Calculated properties

With AM05, we obtain for the calcium tin titanium oxide Ca$_2$SnTiO$_6$ (space group P4/mmm) a minimum optical phonon frequency ω$_{min}$ at the Γ point (imaginary modes negative) of -164.1 cm-1.